| compound | symmetry | theory | spectral reflectance R(λ) at 450 nm [%] | spectral reflectance R(λ) at 550 nm [%] | spectral reflectance R(λ) at 633 nm [%] | spectral reflectance R(λ) at 650 nm [%] |
|---|---|---|---|---|---|---|
| intermetallic Cu$_{5}$Au$_{4}$Al | P$\bar{1}$ | DFT (r2SCAN) | 49 | 62 | 78 | 82 |
| PtSnP | P21/c | DFT (r2SCAN) | 52 | 50 | 48 | 48 |
| intermetallic SmIrIn$_{2}$ | Cmcm | DFT (r2SCAN) | 53 | 51 | 52 | 52 |
| intermetallic Ni$_{3}$Pd | I4/mmm | DFT (r2SCAN) | 70 | 74 | 71 | 72 |